amorphous multicomponent oxide with In, Ga and Zn cations in a mole ratio of 1:1:2, O atom (bonded to 2 In and 2 Zn; 2.87 Å from the defect) at an O vacancy holding one H (charge +1; as H on metal; the missing O was bonded to 1 In, 1 Ga and 2 Zn; nearest metals Zn at 1.9 Å, Ga at 1.9 Å, In at 2.2 Å, Zn at 2.4 Å and In at 3.4 Å)
functional: r²SCAN
remark: not checked against measurements; a learned potential made the glass; without the cell's charged background, about 0.2 eV higher per unit of positive charge; with the core hole its sign may differ
initial-state O 1s core-level binding energy shift relative to the O average in the defect-free film: -0.11 eV
initial-state ΔBE(O 1s) vs. the same atom without the defect: 0.20 eV

amorphous In-Ga-Zn oxide (In:Ga:Zn = 1:1:4), O atom (bonded to 1 In, 1 Ga and 1 Zn; to 1 In, 1 Ga and 2 Zn without the defect; 1.62 Å from the defect) at interstitial H (charge +1; as a hydroxyl; nearest metals Zn at 2.3 Å, Ga at 2.4 Å, Ga at 2.7 Å, Zn at 2.8 Å and Zn at 3.2 Å)
functional: r²SCAN
remark: not checked against measurements; a learned potential made the glass; includes a lasting rearrangement of the glass; without the cell's charged background, about 0.2 eV higher per unit of positive charge; with the core hole its sign may differ
initial-state O 1s core-level binding energy shift relative to the O average in the defect-free film: 0.02 eV
initial-state ΔBE(O 1s) vs. the same atom without the defect: -0.29 eV

amorphous In-Ga-Zn oxide (In:Ga:Zn = 1:3:6), O atom (bonded to 1 Ga and 3 Zn; 2.78 Å from the defect) at interstitial H (charge -1; as a hydroxyl; nearest metals Zn at 2.5 Å, Zn at 2.5 Å, Zn at 2.6 Å, Zn at 2.8 Å and Zn at 3.0 Å)
functional: r²SCAN
remark: not checked against measurements; a learned potential made the glass; it may ionize in a larger cell; metals trap two of the electrons, and in HSE06 such forms are almost never as stable as charge +1; without the cell's charged background, about 0.2 eV higher per unit of positive charge; with the core hole its sign may differ
initial-state O 1s core-level binding energy shift relative to the O average in the defect-free film: 0.02 eV
initial-state ΔBE(O 1s) vs. the same atom without the defect: 0.01 eV

amorphous multicomponent oxide with In, Ga and Zn cations in a mole ratio of 2:1:2, O atom (neighbours Ga at 1.91 Å (which has 5 O), Zn at 1.94 Å (4 O), In at 2.07 Å (6 O)), sample 1, generated by quenching, no defect introduced
functional: r²SCAN
remark: not checked against measurements; a learned potential made the glass
initial-state O 1s core-level binding energy shift relative to the O average in the defect-free film: -0.15 eV

amorphous Ga-Zn-O with Ga:Zn = 1:1, O atom (bonded to 1 Ga and 2 Zn; to 1 Ga and 3 Zn without the defect; 2.66 Å from the defect) at interstitial H (charge +1; as a hydroxyl; nearest metals Ga at 2.4 Å, Ga at 2.6 Å, Zn at 2.6 Å, Zn at 2.6 Å and Zn at 2.6 Å)
functional: r²SCAN
remark: not checked against measurements; a learned potential made the glass; includes a lasting rearrangement of the glass; without the cell's charged background, about 0.2 eV higher per unit of positive charge; with the core hole its sign may differ
initial-state O 1s core-level binding energy shift relative to the O average in the defect-free film: -0.51 eV
initial-state ΔBE(O 1s) vs. the same atom without the defect: -0.37 eV

amorphous In-Ga oxide (In:Ga = 1:1), O atom (bonded to 2 In and 2 Ga; 3.39 Å from the defect) at an O vacancy holding one H (charge -1; as H on metal; the missing O was bonded to 1 In and 2 Ga; nearest metals In at 1.5 Å, Ga at 1.7 Å, Ga at 2.7 Å, Ga at 3.5 Å and In at 3.7 Å)
functional: r²SCAN
remark: not checked against measurements; a learned potential made the glass; metals trap two of the electrons, and in HSE06 such forms are almost never as stable as charge +1; without the cell's charged background, about 0.2 eV higher per unit of positive charge; with the core hole its sign may differ
initial-state O 1s core-level binding energy shift relative to the O average in the defect-free film: 1.14 eV
initial-state ΔBE(O 1s) vs. the same atom without the defect: 0.17 eV

amorphous InGaZnO4, O atom (neighbours Ga at 1.83 Å (which has 4 O), Ga at 1.92 Å (4 O), In at 2.28 Å (4 O); 2.8 Å from the defect) at an O vacancy (charge 0; the missing O was bonded to 2 In and 2 Ga; nearest metals In at 1.6 Å, Ga at 2.0 Å, Ga at 2.4 Å, In at 2.6 Å and Zn at 2.9 Å)
functional: r²SCAN
remark: not checked against measurements; a learned potential made the glass; with the core hole its sign may differ
initial-state O 1s core-level binding energy shift relative to the O average in the defect-free film: -0.42 eV
initial-state ΔBE(O 1s) vs. the same atom without the defect: -0.36 eV

amorphous In-Zn-O with In:Zn = 1:2, O atom (bonded to 1 In and 3 Zn; 2.98 Å from the defect) at an O vacancy (charge +2; the missing O was bonded to 2 In and 2 Zn; nearest metals In at 2.2 Å, Zn at 2.3 Å, Zn at 2.4 Å, In at 2.6 Å and Zn at 3.4 Å)
functional: r²SCAN
remark: not checked against measurements; a learned potential made the glass; includes a lasting rearrangement of the glass; without the cell's charged background, about 0.2 eV higher per unit of positive charge; with the core hole its sign may differ
initial-state O 1s core-level binding energy shift relative to the O average in the defect-free film: 0.82 eV
initial-state ΔBE(O 1s) vs. the same atom without the defect: 0.40 eV

amorphous In-Zn-O with In:Zn = 2:1, O atom (bonded to 2 In and 1 Zn; 3.19 Å from the defect) at an O vacancy holding one H (charge +1; as H on metal; the missing O was bonded to 3 In; nearest metals In at 2.0 Å, In at 2.1 Å, In at 2.8 Å, In at 3.3 Å and In at 3.7 Å)
functional: r²SCAN
remark: not checked against measurements; a learned potential made the glass; without the cell's charged background, about 0.2 eV higher per unit of positive charge; with the core hole its sign may differ
initial-state O 1s core-level binding energy shift relative to the O average in the defect-free film: 0.20 eV
initial-state ΔBE(O 1s) vs. the same atom without the defect: 0.04 eV

amorphous multicomponent oxide with In, Ga and Zn cations in a mole ratio of 2:1:1, O atom (bonded to 2 In and 1 Ga; 3.55 Å from the defect) at an O vacancy holding one H (charge +1; as H on metal; the missing O was bonded to 4 In; nearest metals In at 2.0 Å, In at 2.3 Å, In at 2.5 Å, In at 2.7 Å and In at 3.6 Å)
functional: r²SCAN
remark: not checked against measurements; a learned potential made the glass; without the cell's charged background, about 0.2 eV higher per unit of positive charge; with the core hole its sign may differ
initial-state O 1s core-level binding energy shift relative to the O average in the defect-free film: -0.15 eV
initial-state ΔBE(O 1s) vs. the same atom without the defect: 0.05 eV

amorphous multicomponent oxide with In, Ga and Zn cations in a mole ratio of 4:2:3, O atom (neighbours Zn at 1.99 Å (which has 4 O), In at 2.20 Å (5 O), In at 2.21 Å (6 O), In at 2.28 Å (6 O)), sample 4, generated by quenching, no defect introduced
functional: r²SCAN
remark: not checked against measurements; a learned potential made the glass
initial-state O 1s core-level binding energy shift relative to the O average in the defect-free film: -0.18 eV

amorphous Ga-Zn oxide (Ga:Zn = 1:2), O atom (bonded to 1 Ga and 3 Zn; 2.49 Å from the defect) at interstitial H (charge -1; as a hydroxyl; nearest metals Ga at 2.3 Å, Zn at 2.3 Å, Zn at 2.4 Å, Zn at 2.6 Å and Zn at 2.7 Å)
functional: r²SCAN
remark: not checked against measurements; a learned potential made the glass; metals trap two of the electrons, and in HSE06 such forms are almost never as stable as charge +1; includes a lasting rearrangement of the glass; without the cell's charged background, about 0.2 eV higher per unit of positive charge; with the core hole its sign may differ
initial-state O 1s core-level binding energy shift relative to the O average in the defect-free film: 0.07 eV
initial-state ΔBE(O 1s) vs. the same atom without the defect: -0.29 eV

amorphous multicomponent oxide with In, Ga and Zn cations in a mole ratio of 1:3:2, O atom (bonded to 2 Ga and 1 Zn; to 2 Ga and 2 Zn without the defect; 3.20 Å from the defect) at an O vacancy holding one H (charge -1; as H on metal; the missing O was bonded to 1 Ga and 3 Zn; nearest metals Ga at 1.6 Å, Zn at 1.6 Å, Ga at 2.0 Å, Ga at 3.2 Å and Ga at 3.3 Å)
functional: r²SCAN
remark: not checked against measurements; a learned potential made the glass; it may ionize in a larger cell; metals trap two of the electrons, and in HSE06 such forms are almost never as stable as charge +1; without the cell's charged background, about 0.2 eV higher per unit of positive charge; with the core hole its sign may differ
initial-state O 1s core-level binding energy shift relative to the O average in the defect-free film: 0.10 eV
initial-state ΔBE(O 1s) vs. the same atom without the defect: 0.05 eV

amorphous multicomponent oxide with In, Ga and Zn cations in a mole ratio of 5:1:3, O atom (bonded to 2 Ga and 1 Zn; 3.89 Å from the defect) at interstitial H (charge -1; as H on metal; nearest metals In at 2.0 Å, In at 2.1 Å, In at 2.3 Å, Zn at 2.8 Å and Ga at 3.4 Å)
functional: r²SCAN
remark: not checked against measurements; a learned potential made the glass; usually not the lowest form at this charge; without the cell's charged background, about 0.2 eV higher per unit of positive charge; with the core hole its sign may differ
initial-state O 1s core-level binding energy shift relative to the O average in the defect-free film: 0.02 eV
initial-state ΔBE(O 1s) vs. the same atom without the defect: 0.14 eV

amorphous multicomponent oxide with In, Ga and Zn cations in a mole ratio of 4:1:1, O atom (bonded to 3 In and 1 Ga; 3.65 Å from the defect) at an O vacancy holding one H (charge -1; as H on metal; the missing O was bonded to 4 In; nearest metals Ga at 1.7 Å, In at 1.7 Å, In at 1.8 Å, In at 3.2 Å and Zn at 3.6 Å)
functional: r²SCAN
remark: not checked against measurements; a learned potential made the glass; it may ionize in a larger cell; metals trap two of the electrons, and in HSE06 such forms are almost never as stable as charge +1; without the cell's charged background, about 0.2 eV higher per unit of positive charge; with the core hole its sign may differ
initial-state O 1s core-level binding energy shift relative to the O average in the defect-free film: -0.19 eV
initial-state ΔBE(O 1s) vs. the same atom without the defect: -0.19 eV

amorphous multicomponent oxide with In, Ga and Zn cations in a mole ratio of 10:1:1, O atom (bonded to 2 In and 2 Ga; 3.54 Å from the defect) at interstitial H (charge -1; as a hydroxyl; nearest metals In at 2.6 Å, In at 2.7 Å, In at 2.7 Å, In at 2.8 Å and In at 2.9 Å)
functional: r²SCAN
remark: not checked against measurements; a learned potential made the glass; it may ionize in a larger cell; metals trap two of the electrons, and in HSE06 such forms are almost never as stable as charge +1; without the cell's charged background, about 0.2 eV higher per unit of positive charge; with the core hole its sign may differ
initial-state O 1s core-level binding energy shift relative to the O average in the defect-free film: -0.27 eV
initial-state ΔBE(O 1s) vs. the same atom without the defect: 0.05 eV

glassy In2O3, O atom (bonded to 4 In; 3.00 Å from the defect) at an O vacancy (charge 0; the missing O was bonded to 3 In; nearest metals In at 1.5 Å, In at 1.8 Å, In at 3.0 Å, In at 3.6 Å and In at 3.7 Å)
functional: r²SCAN
remark: not checked against measurements; a learned potential made the glass; with the core hole its sign may differ
initial-state O 1s core-level binding energy shift relative to the O average in the defect-free film: -0.06 eV
initial-state ΔBE(O 1s) vs. the same atom without the defect: -0.02 eV

amorphous multicomponent oxide with In, Ga and Zn cations in a mole ratio of 5:1:6, O atom (bonded to 1 In and 3 Zn; 3.29 Å from the defect) at an O vacancy holding two H (charge +2; as one H on metal and a hydroxyl; the missing O was bonded to 1 In and 3 Zn; nearest metals Zn at 1.8 Å, In at 2.0 Å, Zn at 2.4 Å, Zn at 2.4 Å and In at 3.6 Å)
functional: r²SCAN
remark: not checked against measurements; a learned potential made the glass; includes a lasting rearrangement of the glass; without the cell's charged background, about 0.2 eV higher per unit of positive charge; with the core hole its sign may differ
initial-state O 1s core-level binding energy shift relative to the O average in the defect-free film: 0.19 eV
initial-state ΔBE(O 1s) vs. the same atom without the defect: -0.23 eV

amorphous Ga-Zn-O with Ga:Zn = 1:5, O atom (bonded to 1 Ga and 3 Zn; 2.89 Å from the defect) at an O vacancy (charge +2; the missing O was bonded to 1 Ga and 2 Zn; nearest metals Zn at 2.0 Å, Ga at 2.0 Å, Zn at 2.5 Å, Zn at 3.2 Å and Ga at 3.2 Å)
functional: r²SCAN
remark: not checked against measurements; a learned potential made the glass; without the cell's charged background, about 0.2 eV higher per unit of positive charge; with the core hole its sign may differ
initial-state O 1s core-level binding energy shift relative to the O average in the defect-free film: 0.94 eV
initial-state ΔBE(O 1s) vs. the same atom without the defect: 0.59 eV

amorphous In-Zn-O with In:Zn = 5:1, O atom (bonded to 3 In and 1 Zn; 3.90 Å from the defect) at an O vacancy holding two H (charge 0; as two H on metals; the missing O was bonded to 4 In and 1 Zn; nearest metals Zn at 1.7 Å, In at 2.4 Å, In at 2.6 Å, In at 2.7 Å and In at 2.7 Å)
functional: r²SCAN
remark: not checked against measurements; a learned potential made the glass; with the core hole its sign may differ
initial-state O 1s core-level binding energy shift relative to the O average in the defect-free film: 0.41 eV
initial-state ΔBE(O 1s) vs. the same atom without the defect: 0.28 eV

amorphous multicomponent oxide with In, Ga and Zn cations in a mole ratio of 1:2:1, O atom (bonded to 1 In, 2 Ga and 1 Zn; to 1 In and 2 Ga without the defect; 3.95 Å from the defect) at an O vacancy holding one H (charge +1; as H on metal; the missing O was bonded to 1 In, 1 Ga and 1 Zn; nearest metals Ga at 1.7 Å, Zn at 1.9 Å, In at 2.9 Å, Zn at 3.5 Å and Ga at 3.5 Å)
functional: r²SCAN
remark: not checked against measurements; a learned potential made the glass; includes a lasting rearrangement of the glass; without the cell's charged background, about 0.2 eV higher per unit of positive charge; with the core hole its sign may differ
initial-state O 1s core-level binding energy shift relative to the O average in the defect-free film: 0.27 eV
initial-state ΔBE(O 1s) vs. the same atom without the defect: 0.14 eV

amorphous multicomponent oxide with In, Ga and Zn cations in a mole ratio of 2:1:3, O atom (bonded to 1 In and 3 Zn; 3.36 Å from the defect) at interstitial H (charge +1; as a hydroxyl; nearest metals In at 2.3 Å, Zn at 2.5 Å, In at 2.6 Å, Zn at 3.0 Å and In at 3.1 Å)
functional: r²SCAN
remark: not checked against measurements; a learned potential made the glass; without the cell's charged background, about 0.2 eV higher per unit of positive charge; with the core hole its sign may differ
initial-state O 1s core-level binding energy shift relative to the O average in the defect-free film: -0.33 eV
initial-state ΔBE(O 1s) vs. the same atom without the defect: -0.06 eV

amorphous In-Ga oxide (In:Ga = 2:1), O atom (bonded to 3 In and 1 Ga; to 4 In and 1 Ga without the defect; 3.21 Å from the defect) at an O vacancy holding two H (charge 0; as two H on metals; the missing O was bonded to 4 In; nearest metals In at 2.1 Å, In at 2.2 Å, In at 2.6 Å, In at 2.6 Å and In at 3.5 Å)
functional: r²SCAN
remark: not checked against measurements; a learned potential made the glass; with the core hole its sign may differ
initial-state O 1s core-level binding energy shift relative to the O average in the defect-free film: -0.29 eV
initial-state ΔBE(O 1s) vs. the same atom without the defect: -0.26 eV

amorphous multicomponent oxide with In, Ga and Zn cations in a mole ratio of 1:4:1, O atom (bonded to 3 Ga; 2.91 Å from the defect) at an O vacancy (charge +2; the missing O was bonded to 1 In and 2 Ga; nearest metals Ga at 2.4 Å, In at 2.5 Å, Ga at 2.9 Å, Ga at 2.9 Å and Ga at 3.3 Å)
functional: r²SCAN
remark: not checked against measurements; a learned potential made the glass; without the cell's charged background, about 0.2 eV higher per unit of positive charge; with the core hole its sign may differ
initial-state O 1s core-level binding energy shift relative to the O average in the defect-free film: 0.54 eV
initial-state ΔBE(O 1s) vs. the same atom without the defect: 0.01 eV

amorphous In-Zn-O with In:Zn = 1:3, O atom (bonded to 3 Zn; to 4 Zn without the defect; 1.86 Å from the defect) at interstitial H (charge +1; as a hydroxyl; nearest metals Zn at 2.5 Å, Zn at 2.5 Å, Zn at 2.6 Å, Zn at 2.6 Å and Zn at 2.6 Å)
functional: r²SCAN
remark: not checked against measurements; a learned potential made the glass; includes a lasting rearrangement of the glass; without the cell's charged background, about 0.2 eV higher per unit of positive charge; with the core hole its sign may differ
initial-state O 1s core-level binding energy shift relative to the O average in the defect-free film: -0.44 eV
initial-state ΔBE(O 1s) vs. the same atom without the defect: -0.16 eV

amorphous In-Zn-O with In:Zn = 1:1, O atom (bonded to 2 In and 2 Zn; 2.94 Å from the defect) at interstitial H (charge -1; as a hydroxyl; nearest metals Zn at 2.4 Å, Zn at 2.4 Å, Zn at 2.5 Å, In at 2.7 Å and In at 3.0 Å)
functional: r²SCAN
remark: not checked against measurements; a learned potential made the glass; it may ionize in a larger cell; metals trap two of the electrons, and in HSE06 such forms are almost never as stable as charge +1; without the cell's charged background, about 0.2 eV higher per unit of positive charge; with the core hole its sign may differ
initial-state O 1s core-level binding energy shift relative to the O average in the defect-free film: -0.27 eV
initial-state ΔBE(O 1s) vs. the same atom without the defect: -0.09 eV

glassy Ga2O3, O atom (bonded to 3 Ga; 3.67 Å from the defect) at an O vacancy holding one H (charge -1; as H on metal; the missing O was bonded to 3 Ga; nearest metals Ga at 1.6 Å, Ga at 1.6 Å, Ga at 2.1 Å, Ga at 3.3 Å and Ga at 3.4 Å)
functional: r²SCAN
remark: not checked against measurements; a learned potential made the glass; metals trap two of the electrons, and in HSE06 such forms are almost never as stable as charge +1; without the cell's charged background, about 0.2 eV higher per unit of positive charge; with the core hole its sign may differ
initial-state O 1s core-level binding energy shift relative to the O average in the defect-free film: -0.41 eV
initial-state ΔBE(O 1s) vs. the same atom without the defect: 0.00 eV

amorphous multicomponent oxide with In, Ga and Zn cations in a mole ratio of 3:2:1, O atom (neighbours Ga at 1.87 Å (which has 4 O), Ga at 1.92 Å (4 O), Ga at 1.92 Å (4 O); 2.65 Å from the defect) at an O vacancy holding one H (charge +1; as H on metal; the missing O was bonded to 2 In and 2 Ga; nearest metals Ga at 2.1 Å, In at 2.2 Å, In at 2.2 Å, Ga at 2.4 Å and In at 3.5 Å)
functional: r²SCAN
remark: not checked against measurements; a learned potential made the glass; without the cell's charged background, about 0.2 eV higher per unit of positive charge; with the core hole its sign may differ
initial-state O 1s core-level binding energy shift relative to the O average in the defect-free film: 0.91 eV
initial-state ΔBE(O 1s) vs. the same atom without the defect: 0.46 eV